Computed values

zinc-blende MnTe (under biaxial strain of -1.5% in the (111) plane) was studied in r2SCAN meta-GGA, where its highest spin magnetic moment among all atomic sites equals 4.502 μB, its orbital moment m_orb of the most strongly magnetic element equals 0.012 μB, its total energy per atom referenced to zero strain equals 3.101 meV atom⁻¹ and its average in-plane normal stress (+ tensile, − compressive) equals -1.022 GPa. When unstrained MnTe (NiAs type, P63/mmc) is measured, the ordered moment is 5 μB (for Mn).